DFT results

At the TASK level, interstitial O near the interface of amorphous HfO2 on amorphous In3GaZn2O8 (4.3 Å into the amorphous In3GaZn2O8 from interface 2, bonded to 1 In + 2 O at charge +2, bonded to 3 In + 1 Zn at charge -2) (remark: one site in one model; shallow levels aren't counted; includes a wider rearrangement of the stack) shows a stable defect charge at EF − EV = 0, with EV that of a-In3GaZn2O8 of 0.00 e and an equilibrium charge state at EF = EC in a-In3GaZn2O8 of -2 e.